orthorhombic ordered Hg0.2Zn0.8Te in Imm2
functional: r2SCAN+rVV10
orientationally averaged effective hole mass (harmonic average): 0.222 mₑ